Computed values

We ran MACE-MPA-0 (machine-learned potential) on alpha-MnS [Fm-3m] (remark: not the ground state) and found that its Hill shear modulus is 33.02 GPa, its VRH Young's modulus is 82.19 GPa, its elastic stiffness coefficient c11 is 106.3 GPa, its elastic stiffness coefficient c12 is 27.28 GPa, its elastic stiffness coefficient c44 is 29.28 GPa and its ν (Hill average) is 0.245. When it is measured, the C11 is 143 GPa (NaCl structure), the C12 is 74 GPa (NaCl structure) and the C44 is 52 GPa (NaCl structure).
We ran DFT (LDA) on NiCuRu2 [P2/m] (external pressure of 5 GPa) and found that its D(E) averaged from about 0.2 eV below to about 0.2 eV above E_F is 1.189 states/eV per atom and its Fermi-surface average of v_F is 3.528 10⁵ m/s.
When Mn3PtO [P-4m2] (+0.8% uniaxial strain along [110]) is calculated with DFT-PBEsol, the tension-positive uniaxial stress is 1.569 GPa.
We ran DFT (r2SCAN) on SnSi3C2Ge2 [P3m1] and found that its D(E) averaged from about 0.2 eV below to about 0.2 eV above E_F is 0.200 states/eV per atom.
We ran DFT-PBEsol on BaPS3 [P21/c] and found that its harmonic mean of the directional hole effective masses is 1.278 m_e.
When CdHfO3 [R3c] (on the lattice of ZnHfO3) is calculated with DFT-PBEsol, the theoretical band gap is 2.92 eV.
We ran DFT-PBE on Al3AsSb2 [P-4m2] (under uniaxial strain of +0.75% in the [001] direction) and found that its strain averaged over the two transverse directions is -0.236 %.
When ordered Sc0.5Ga0.5N [P4/mmm] (in the ScInN2 lattice) is calculated with DFT-PBE, the Hill shear modulus is 75.27 GPa, the VRH Young's modulus is 179.2 GPa, the elastic stiffness coefficient c11 is 250.6 GPa, the elastic stiffness coefficient c12 is -32.29 GPa, the elastic stiffness coefficient c13 is 75.70 GPa and the elastic stiffness coefficient c33 is 129.2 GPa.
When NbInC2 [P63mc] ((11-20) in-plane biaxial strain of +2.4%) is calculated with vdW-DF-C09, the theoretical band gap is 0.43 eV.
We ran DFT-PBE on tetragonal rutile vanadium(IV) oxide and found that its net magnetization is 0.33 μB per atom.
We ran PET-MAD-S 1.6 (machine-learned potential) on ordered W0.25Mo0.75N [P63mc] ((0001) in-plane biaxial strain of -1%) and found that its E_strain is 2.889 meV per atom and its half-trace of the in-plane stress tensor (compression negative) is -4.713 GPa.
When cubic CsSnI3 [Pm-3m] is calculated with DFT-PBEsol, the K_0 is 18 GPa.
We ran DFT-PBE on ZrCu [Cm] ((010) in-plane biaxial strain of +3%) and found that its longest Cu bond length in the first coordination shell is 3.368 Å and its relative change in the (010) interplanar spacing is -3.143 %.
When Ca2ScNbO6 [P4/mmm] (on the lattice of Sr2ScNbO6) is calculated with rSCAN, the harmonic mean of the directional hole effective masses is 1.414 m_e.
When InSbSe3 [R3m] is calculated with PBE+D3(BJ), the cell parameter a is 4.010 Å, the cell length c is 27.68 Å, the D_calc is 6.119 g/cc and the average nearest-neighbor distance ⟨d_NN⟩ is 2.769 Å. As measured, InSbSe3 (α, orthorhombic) has a density of 6.07 g/cm³.
When an atomically thin sheet of Zr3SeS5 is calculated with DFT-PBE, the conduction band minimum below the vacuum level is 5.24 eV.